formula; space group; method; plasma energy [eV]; vF,rms [×10⁵ m/s]; electrical resistivity times electron MFP [×10⁻¹⁶ Ω m²]; ħω_p,min [eV]; largest principal plasma frequency [eV]; product of bulk resistivity and mean free path (ρ0λ) along the optimal axis [×10⁻¹⁶ Ω m²]
LiScGe; P-62m; DFT (r2SCAN); 1.30; 3.88; 116; 1.07; 1.68; 76.3
Ca3Ag11; Immm; DFT (r2SCAN); 4.98; 7.83; 16.5; 4.85; 5.19; 15.0